Computed values

RaAg<sub>6</sub>F<sub>12</sub> (#166)
functional: DFT (r2SCAN)
electron mass m* in the basal (ab) plane: 1.1 m_e

Na<sub>3</sub>Sr(BO<sub>3</sub>)<sub>2</sub> (#164)
functional: DFT (r2SCAN)
bare Drude plasma energy: 1.23 eV
minimum Drude plasma frequency over polarization directions: 0.24 eV
lowest bulk plasmon energy: 0.75 eV
onset of interband transitions: 1.05 eV
width of the transparency window above the plasmon: 0.30 eV
solar-weighted absorptance of an optically thick sample: 90 %